First-principles data

## PbCd$_{3}$S$_{4}$ (Cm)
HISS+SOC results
calculated lowest direct bandgap: 2.910 eV

## InAl5 (P4/mmm)
r2SCAN results
lattice constant a: 2.939 Å
cell parameter along the c axis: 12.22 Å
density ρ: 3.928 g/cm3
average distance from each atom to its closest neighbor: 2.825 Å
shortest interatomic distance: 2.795 Å

## MnCo2CuN (P2/m), Cr substituting for Cu, 1 in 6
r2SCAN+rVV10 results
DOS within ~0.4 eV of E$_{F}$: 0.553 states/eV per atom
spin polarization near E$_{F}$: -36.57 %
total spin moment per cell: 43.19 μB
largest local magnetic moment (spin contribution): 3.442 μB

## PbSn$_{2}$Se$_{2}$Te(11-20) surface (P3m1), film thickness 6.5 Å
HSE06 results
calculated band-gap energy: 0.86 eV

## Si$_{4}$CSnGe$_{2}$ (Cm)
LDA results
remark: doubtful: it includes the strain energy of another functional's geometry
mixing energy relative to Si$_{4}$CGe$_{3}$ and Si$_{4}$CSn$_{3}$ in the Cm structure: 86.30 meV atom⁻¹

## SrSnGeO5 (C2/c), Si substituting for Sn, 1 in 4
r2SCAN-L results
remark: doubtful: it includes the strain energy of another functional's geometry
substitution energy: -1.84 eV

## C40 MoSi$_{2}$, substitutional titanium impurity at the silicon site, 1/18 substitution
PET-OMAD-S (machine-learned potential) results
substitution energy: 0.39 eV

## AlSnS$_{2}$ (R-3m), neutral aluminum vacancy, 28-site supercell, all Δμ = 0 relative to the elemental phases
r2SCAN+rVV10 results
remark: doubtful: it includes the strain energy of another functional's geometry
formation energy E$_{f}$: 3.52 eV